crystal & system & functional & remark & result \\
\hline
substitutional fluorine impurity (F_O) in amorphous In-Ga-Zn-O of composition In:Ga:Zn = 2:1:1 & O site originally coordinated by Zn (1.97 Å) and three In (2.16, 2.18, 2.26 Å), E$_{F}$ at the CBM, referenced to ½F$_{2}$ and ½O$_{2}$ & HISS & a learned potential made the glass; not checked against measurements; one site in one model & E^f (q = +1) -0.93 eV; E^f (q = -1) 0.02 eV \\
Rh(cod) adsorbed on Rh(111) & cod: 1,5-cyclooctadiene & rev-vdW-DF2 & this method missed its lab check & E$_{form}$ (ref. Rh(s), CH$_{4}$(g), H$_{2}$(g)) 6.74 eV \\
CHNH$_{2}$(ads) on Ru(0001) & - & rev-vdW-DF2 & this method missed its lab check & formation energy referenced to gas-phase CH$_{4}$, NH$_{3}$ and H$_{2}$ 0.44 eV \\
CH$_{3}$C(CH)O(ads) on Ir(211) & - & r2SCAN+rVV10//rev-vdW-DF2 & the same calculation in rev-vdW-DF2 missed its lab check & formation energy referenced to gas-phase CH$_{4}$, H$_{2}$O and H$_{2}$ 1.98 eV \\
BC* on Si-terminated t-MoSi$_{2}$(112) & - & r2SCAN+rVV10//rev-vdW-DF2 & the same calculation in rev-vdW-DF2 missed its lab check & formation energy referenced to gas-phase BH$_{3}$, CH$_{4}$ and H$_{2}$ 1.03 eV \\
SiH2OC(CH3)(CHC(CH3)(O)) adsorbed on Mo(321) & - & RPBE//rev-vdW-DF2 & the same calculation in rev-vdW-DF2 missed its lab check & formation energy w.r.t. CH$_{4}$(g) + H$_{2}$O(g) + SiH$_{4}$(g) + H$_{2}$(g) 3.54 eV \\
interstitial C near SiO$_{2}$ on the (0001) and (000-1) faces of 4H-SiC & 4.5 Å into the amorphous SiO2 from interface 2, the C face, (000-1), of 4H-SiC against SiO2, bonded to 1 O + 1 Si at charge +2, bonded to 1 O + 2 Si at charge -2, Fermi level at the VBM of 4H-SiC, against graphite & HISS & one site in one model; includes a wider rearrangement of the stack; not converged with the cell's size; not checked against measurements & defect formation energy E$_{f}$ for q = -2 12.30 eV \\
NH$_{2}$ adsorbed on the (110) facet of Al$_{3}$Ti with Al as the terminating layer & - & optB88-vdW//rev-vdW-DF2 & the same calculation in rev-vdW-DF2 missed its lab check & formation energy relative to NH$_{3}$(g) and H$_{2}$(g) -1.12 eV \\
substitutional nitrogen impurity (N_O) in amorphous InGaZnO$_{4}$ & in place of an O atom that had three In neighbors at 2.05, 2.06 and 2.12 Å, Fermi level at the bottom of the conduction band, with 1/2 N$_{2}$ and 1/2 O$_{2}$ as references & HISS & a learned potential made the glass; not checked against measurements, and a related check on crystals missed; one site in one model; includes a lasting rearrangement of the glass & E^f (q = +1) 6.31 eV \\
CH$_{2}$CNHC(ads) on Ni(111) & - & optB88-vdW//rev-vdW-DF2 & the same calculation in rev-vdW-DF2 missed its lab check & formation energy referenced to gas-phase CH$_{4}$, NH$_{3}$ and H$_{2}$ 4.32 eV \\
oxygen vacancy (V_O) close to the interface between amorphous ZrO$_{2}$ and amorphous Al$_{2}$O$_{3}$ & at a depth of 0.6 Å in amorphous ZrO$_{2}$ from interface 2, with 1 Al and 3 Zr nearest neighbors, E$_{F}$ = E$_{VBM}$ of a-ZrO$_{2}$, relative to molecular O$_{2}$ & r2SCAN & one site in one model; a nearby site is lower; a lower state of another sort isn't counted; a lower structure may be missing; not checked against measurements & defect formation energy E$_{f}$ for q = +2 0.72 eV \\
amorphous indium zinc oxide (5:1 In:Zn) with one O replaced by N & threefold O site in the pristine host with Zn at 1.90 Å and In at 2.09 and 2.22 Å, E$_{F}$ = E$_{C}$, ½N$_{2}$ and ½O$_{2}$ as references & DD-PBE0 & a learned potential made the glass; not checked against measurements, and a related check on crystals missed; one site in one model & E^f (q = +1) 4.62 eV; E^f (q = -1) 4.61 eV \\
hydrogen interstitial (H_i) in the vicinity of the monolayer MoS$_{2}$/a-HfO$_{2}$ interface & 5.4 Å into the amorphous HfO2 from interface 2, bonded to 1 O at charge +1, bonded to 3 Hf at charge -1, Fermi level at the VBM of monolayer MoS2, against H2 molecules & r2SCAN+rVV10 & one site in one model; not checked against measurements & defect formation energy E$_{f}$ for q = +1 -2.19 eV; defect formation energy E$_{f}$ for q = -1 3.08 eV \\
Cu(CH3) adsorbed on Cu(111) & - & r2SCAN+rVV10//rev-vdW-DF2 & the same calculation in rev-vdW-DF2 missed its lab check & E$_{form}$ (ref. Cu(s), CH$_{4}$(g), H$_{2}$(g)) 1.56 eV \\
Cl on O's site in amorphous Ga-Zn oxide (Ga:Zn = 2:1) & at an O site originally bonded to Ga at 1.84 Å, Ga at 1.86 Å, Ga at 1.87 Å, Fermi level at the conduction band minimum, against ½Cl2 and ½O2 & r2SCAN & a learned potential made the glass; not checked against measurements; one site in one model & E^f (q = +1) 3.26 eV \\
Mo(N(CH3)2)(NH2) adsorbed on Mo/N-terminated β-Mo2N(001) & - & rev-vdW-DF2 & this method missed its lab check & ΔE$_{form}$ (ref. Mo(s), CH$_{4}$(g), NH$_{3}$(g), H$_{2}$(g)) 0.34 eV \\
CH2CHCHC adsorbed on Si-terminated ZrSi2(021) (axes c < a < b) & - & optB88-vdW//rev-vdW-DF2 & the same calculation in rev-vdW-DF2 missed its lab check & formation energy relative to CH$_{4}$(g) and H$_{2}$(g) 3.75 eV \\
interstitial F in a non-crystalline In-Ga-Zn mixed oxide (In:Ga:Zn = 3:1:1 by moles of metal) & fluoride site at q = -1, F–In bond lengths 2.20 and 2.26 Å, Fermi level at the CBM, referenced to ½F$_{2}$ & r2SCAN & a learned potential made the glass; not checked against measurements; one site in one model & E^f (q = -1) -3.48 eV \\
SiI adsorbed on Si-terminated Mo5Si3(110) & - & rev-vdW-DF2 & this method missed its lab check & formation energy referenced to gas-phase SiH$_{4}$, HI and H$_{2}$ -1.58 eV \\
interstitial O in amorphous Ga-Zn oxide (Ga:Zn = 1:2) & at a site where it rests at charge 0 as a peroxide ion, with O bonded to Ga at 1.95 Å, Zn at 2.07 Å, Zn at 2.25 Å, and O bonded to Zn at 2.07 Å, Zn at 2.09 Å, Fermi level at the conduction band minimum, against ½O2 & HSE06 (relaxed in HSE06) & a learned potential made the glass; not checked against measurements, and a related check on crystals missed; one site in one model & E^f (q = 0) 0.79 eV; E^f (q = -1) -0.61 eV; E^f (q = -2) -2.24 eV \\
Cp adsorbed on W(110) & - & rev-vdW-DF2 & this method missed its lab check & formation energy relative to CH$_{4}$(g) and H$_{2}$(g) 3.51 eV \\
interstitial F in amorphous In-Ga oxide (In:Ga = 1:5) & at a site where it rests at charge -1 as a fluoride ion, with F bonded to Ga at 1.98 Å, Ga at 2.04 Å, Fermi level at the conduction band minimum, against ½F2 & HSE06 (relaxed in HSE06) & a learned potential made the glass; not checked against measurements; one site in one model & E^f (q = -1) -3.20 eV \\
substitutional chlorine impurity (Cl_O) in amorphous In-Ga-Zn-O of composition In:Ga:Zn = 2:3:1 & O site originally coordinated by two Ga (1.94, 2.06 Å) and two In (2.23, 2.37 Å), Fermi level at the CBM, relative to ½Cl$_{2}$ and ½O$_{2}$ & HSE06 & a learned potential made the glass; not checked against measurements; one site in one model; includes a lasting rearrangement of the glass & E^f (q = -1) 2.28 eV \\
HfNCl3 adsorbed on Hf/N-terminated HfN(100) & - & r2SCAN+rVV10//rev-vdW-DF2 & the same calculation in rev-vdW-DF2 missed its lab check & ΔE$_{form}$ (ref. Hf(s), HCl(g), NH$_{3}$(g), H$_{2}$(g)) -9.23 eV \\
one added water molecule (whole or as two hydroxyls) in amorphous In-Ga oxide (In:Ga = 1:2) & mean over sites beside voids, Fermi level at the conduction band minimum, against water vapour & HSE06 (relaxed in HSE06) & a learned potential made the glass; not checked against measurements, and a related check on crystals missed; without dispersion & formation energy (charge 0, as two hydroxyls) -0.78 eV; formation energy (charge 0, as a whole molecule) 0.04 eV \\
interstitial Cl in a non-crystalline In-Ga-Zn mixed oxide (In:Ga:Zn = 2:1:2 by moles of metal) & form at this site for q = -1: chloride ion, bonds: Cl–Zn 2.33 Å and Cl–In 2.78 Å, E$_{C}$ − E$_{F}$ = 0 eV, reference: ½Cl$_{2}$ & HSE06 & a learned potential made the glass; not checked against measurements; one site in one model & E^f (q = -1) -1.05 eV \\
cyclo-[CH(SiH)CHCHCHCH] on Si-terminated TaSi$_{2}$(10$\bar{1}$2) & - & rev-vdW-DF2 & this method missed its lab check & formation energy referenced to gas-phase SiH$_{4}$, CH$_{4}$ and H$_{2}$ 4.35 eV \\
F_i defect in amorphous Ga-Zn oxide, cation ratio Ga:Zn = 1:5 & site where it relaxes to a fluoride ion in the -1 charge state, d(F–Zn) = 2.00, 2.14, 2.37 Å, E$_{F}$ = E$_{C}$, μ_F = ½E(F$_{2}$) & HSE06 & a learned potential made the glass; not checked against measurements; one site in one model & E^f (q = -1) -3.18 eV \\
amorphous indium zinc oxide (1:5 In:Zn) with one O replaced by N & substituting for O that had Zn neighbors at 1.96, 1.98 and 2.00 Å and one In at 2.23 Å, Fermi energy at the conduction band edge, with respect to ½N$_{2}$ and ½O$_{2}$ & r2SCAN & a learned potential made the glass; not checked against measurements, and a related check on crystals missed; one site in one model; the holes would rather be in the valence band & E^f (q = +1) 5.35 eV \\
PH adsorbed on Al-terminated RuAl(100) & - & RPBE//rev-vdW-DF2 & the same calculation in rev-vdW-DF2 missed its lab check & formation energy relative to PH$_{3}$(g) and H$_{2}$(g) -0.46 eV \\
BHN(C(CH3)(NCH(CH3)2))(CH(CH3)2) adsorbed on Co(0001) & - & rev-vdW-DF2 & this method missed its lab check & formation energy w.r.t. BH$_{3}$(g) + NH$_{3}$(g) + CH$_{4}$(g) + H$_{2}$(g) 3.43 eV \\
Ru/Si-terminated CsCl-structured RuSi(110) with adsorbed cyclo[CH(SiI$_{2}$)CHCHCHCH] & - & rev-vdW-DF2 & this method missed its lab check & formation energy w.r.t. HI(g) + SiH$_{4}$(g) + CH$_{4}$(g) + H$_{2}$(g) 1.78 eV \\